{"compound": "In₂Al₅N₆As", "space_group": "#160", "method": "PBE0-1/3", "remark": "doubtful: the gap is so narrow that the bands may be crossed or inverted", "calculated band gap [eV]": 0.12}
{"compound": "VCd3", "space_group": "Pm-3m", "method": "MS0", "remark": "doubtful: the cell isn't fully relaxed", "magnetic moment [μB/atom]": 0.74}
{"compound": "NbIrCuAl", "space_group": "#215", "method": "DFT (LDA)", "remark": "doubtful: it includes the strain energy of another functional's geometry", "energy relative to the F-43m order [meV/atom]": 102.8}
{"compound": "Y3Se2", "space_group": "R-3m", "system": "on the lattice of In3Se2", "method": "DFT (PBEsol)", "density of states within about 0.2 eV of the Fermi level [states/eV per atom]": 0.920}